Computed values

Task: estimate the PBEsol result for the (11-20) surface of lead tin selenide (Pb₃Sn₂Se₅) in R-3m (8.5 Å thin film).
Answer: E_surf 0.34 J/m2

Q: What does PBEsol give for the (001) surface of MgZrSn in P4/nmm (7.8 Å film)?
A: The E_surf is 1.33 J/m2.

Task: estimate the LAK result for the (11-20) surface of Ba2TlPCl2 in P-6m2 (8.9 Å film) (remark: doubtful: it includes the strain energy of another functional's geometry).
Answer: E_surf 0.44 J/m2

Task: estimate the r2SCAN+rVV10 result for the (010) surface of beryllium zinc telluride (BeZnTe₂) in Pmc2₁ (14.3 Å thin film).
Answer: E_surf 0.47 J/m2

Q: What does SevenNet-0 (machine-learned potential) give for the (100) surface of rhodium silver fluoride (RhAg₂F₈) in C2/m (9.6 Å thin film)?
A: The E_surf is 0.18 J/m2.

Q: What does HSEsol give for the (110) surface of TiNb2 in I4/mmm (11.5 Å film) (remark: doubtful: it includes the strain energy of another functional's geometry)?
A: The E_surf is 2.21 J/m2.

Q: What does PBEsol give for a (10-10)-oriented MgZn2-type TiZn₂ surface (13.0 Å thin film)?
A: The E_surf is 1.78 J/m2.

Q: What does r2SCAN give for the (101) surface of V8Au in I4/mmm (11.6 Å film)?
A: The E_surf is 2.68 J/m2.

Task: estimate the TM result for the (100) surface of potassium manganese telluride (KMnTe₂) in I-4m2 (4.3 Å thin film) (remark: doubtful: it includes the strain energy of another functional's geometry).
Answer: E_surf 0.44 J/m2

Task: estimate the r2SCAN+D3(BJ) result for the (110) surface of Ca₃Mg₄Sc intermetallic in P4/mmm (13.4 Å thin film).
Answer: E_surf 0.84 J/m2

Task: estimate the vdW-DF3-opt1 result for the (110) surface of CaLa₂Pd intermetallic in Pnma (9.0 Å thin film) (remark: doubtful: it includes the strain energy of another functional's geometry).
Answer: E_surf 1.07 J/m2

Q: What does HSE06 give for the (10-10) surface of Ti6ZnAs2 in P-62m (11.9 Å film) (remark: doubtful: it includes the strain energy of another functional's geometry)?
A: The E_surf is 2.11 J/m2.

Task: estimate the r2SCAN+SOC result for the (001) surface of barium silver arsenide (BaAg₄As₂) in P4₂/mnm (10.7 Å thin film) (remark: doubtful: it includes the strain energy of another functional's geometry).
Answer: E_surf 0.72 J/m2

Task: estimate the HSE06 result for the (100) surface of lanthanum silver oxide (La₂Ag₂O₅) in C2/m (6.1 Å thin film) (remark: doubtful: it includes the strain energy of another functional's geometry).
Answer: E_surf 0.62 J/m2

Q: What does r2SCAN give for the (001) surface of Sr₅Ga₂ intermetallic in C2/c (12.1 Å thin film)?
A: The E_surf is 0.60 J/m2.

Q: What does PET-MAD-S 1.6 (machine-learned potential) give for the (010) surface of gallium aluminum phosphide (Ga₂AlP₃) in Cc (5.8 Å thin film)?
A: The E_surf is 1.01 J/m2.

Task: estimate the PET-OMat-S (machine-learned potential) result for a (010)-oriented GeNSr₂Zn surface in P2₁/m (7.5 Å thin film).
Answer: E_surf 0.82 J/m2

Task: estimate the r2SCAN+rVV10 result for the (001) surface of FeCo₄Ni₇ intermetallic in P-1 (6.0 Å thin film) (remark: doubtful: it includes the strain energy of another functional's geometry).
Answer: E_surf 2.58 J/m2

Q: What does r2SCAN give for the (100) surface of Au2Cu2SnBi in I4mm (6.3 Å film)?
A: The E_surf is 0.78 J/m2.

Task: estimate the PBEsol result for the (11-20) surface of Ti4C2GeSn in P-6m2 (7.8 Å film).
Answer: E_surf 2.38 J/m2

Q: What does PET-OMat-S (machine-learned potential) give for the (100) surface of Zn₂InAl₂ intermetallic in I4/mmm (5.9 Å thin film)?
A: The E_surf is 0.69 J/m2.

Task: estimate the r2SCAN result for the (001) surface of YNi₂Zn₄ intermetallic in P4₂/mnm (4.0 Å thin film).
Answer: E_surf 1.48 J/m2

Q: What does HSE06 give for the (11-20) surface of SrIrNiZn intermetallic in R3m (4.2 Å thin film) (remark: doubtful: it includes the strain energy of another functional's geometry)?
A: The E_surf is 1.20 J/m2.

Task: estimate the BEEF-vdW result for the (11-20) surface of La₂YSc intermetallic in R3m (5.3 Å thin film) (remark: doubtful: it includes the strain energy of another functional's geometry).
Answer: E_surf 0.98 J/m2

Task: estimate the GAM result for the (100) surface of mercury phosphide (HgP₂) in Pna2₁ (14.7 Å thin film) (remark: doubtful: it includes the strain energy of another functional's geometry).
Answer: E_surf 0.28 J/m2

Task: estimate the r2SCAN result for the (0001) surface of Co₃Ni₃Cu intermetallic in P6₃/m (10.0 Å thin film).
Answer: E_surf 2.12 J/m2

Task: estimate the HSEsol result for the (0001) surface of La2Pd6B in R-3m (20.5 Å film) (remark: doubtful: it includes the strain energy of another functional's geometry).
Answer: E_surf 1.04 J/m2

Task: estimate the r2SCAN result for the (110) surface of Li4UO5 in I4/m (4.7 Å film).
Answer: E_surf 0.64 J/m2

Task: estimate the r2SCAN result for the (001) surface of Ta₂Nb₉ intermetallic in C2/m (18.6 Å thin film).
Answer: E_surf 2.68 J/m2

Q: What does SOGGA give for the (100) surface of yttrium aluminum oxide (Y₄Al₂O) in I4/mmm (4.5 Å thin film) (remark: doubtful: it includes the strain energy of another functional's geometry)?
A: The E_surf is 1.18 J/m2.

Task: estimate the r2SCAN result for the (110) surface of francium thallium chloride (FrTlCl₃) in Fm-3m (11.7 Å thin film).
Answer: E_surf 0.15 J/m2

Task: estimate the HSE06 result for the (11-20) surface of MnCuGa intermetallic in P-6m2 (10.2 Å thin film) (remark: doubtful: it includes the strain energy of another functional's geometry).
Answer: E_surf 1.13 J/m2